Computed values

Within HSE06 hybrid DFT, a neutral aluminum self-interstitial in Ag5Al (P4/mmm) (cell size N_atoms = 24) is found to have a density of states within about 0.4 eV of the Fermi level of 0.202 states/eV per atom.
Within r2SCAN meta-GGA, the (100) surface of W4Mo (I4/m) (7.0 Å film) is found to have a calculated band gap of 0.0 eV.
the Lu5Ir2 (001) surface (C2/c) (7.0 Å thick layer) was studied in MACE-MPA-0 (machine-learned potential), where its surface energy equals 1.1 J/m2.
Within HSE06 hybrid DFT, a tungsten substitutional on nickel in Co3Ni (P6_3/mmc) (1 in every 6 substituted) (remark: doubtful: the cells may be in different spin or electronic states, so their differences needn't come from the stated change) is found to have a density of states within about 0.4 eV of the Fermi level of 0.324 states/eV per atom, a spin polarisation near the Fermi level of -29.27 %, a net spin moment of the cell of 36.28 μB and a largest spin moment on one atom of 2.101 μB.
WPt3 (I4/mmm) was studied in HSE06 hybrid DFT, where its calculated band gap equals 0.0 eV.
A freestanding sheet of ordered WS1.5Te0.5 (C2/m) (layer count 2) was studied in HSE06+D3(BJ), where its calculated smallest direct gap equals 2.018 eV and its hole mass (harmonic mean over directions) equals 0.680 m_e.
A neutral C interstitial in CdHgC4N4S4 (P1) (28-atom cell, from the pure elements) was studied in r2SCAN meta-GGA, where its defect formation energy equals 2.5 eV.
the ordered Ge0.25Si0.75 (110) surface (I-42d) (H-capped slab of thickness 11.6 Å) was studied in LAK, where its electron affinity equals 3.3 eV.
Within GGA-PBEsol, a platinum substitutional on ruthenium in Ta2Ru (P-3m1) (1 in every 12 substituted) is found to have a density of states within about 0.4 eV of the Fermi level of 0.610 states/eV per atom.
Within r2SCAN meta-GGA, the ThCuAsO (100) surface (P4/nmm) (7.9 Å thick layer) is found to have an ionization energy of 3.1 eV.
Within r2SCAN meta-GGA, the (100) surface of AgSbS2 (P2/c) (9.8 Å film) is found to have a surface energy of 0.2 J/m2.
Within HSE06 hybrid DFT, Sc4SnBiN2 (P-6m2) is found to have a density of states within about 0.4 eV of the Fermi level of 0.372 states/eV per atom.
Within HISS, the Ca2Pt2In (010) surface (C2/c) (8.5 Å thick layer) is found to have a density of states within about 0.2 eV of the Fermi level of 0.347 states/eV per atom.
A germanium substitutional on indium (site 2 of 3) in In3B3P5As (P3m1) (1 in every 9 substituted) was studied in DFT-LDA (remark: doubtful: it includes the strain energy of another functional's geometry), where its substitution energy equals 0.1 eV.
Within vdW-DF-cx, a neutral ytterbium vacancy in YbZn2As2 (P-3m1) (cell size N_atoms = 30) (remark: doubtful) is found to have a density of states within about 0.4 eV of the Fermi level of 0.243 states/eV per atom.
Within GGA-PBEsol, a (001) film of Ni2Al5 (about 10 Å thick, with Ga for the outermost Al) is found to have a density of states within about 0.2 eV of the Fermi level of 0.408 states/eV per atom.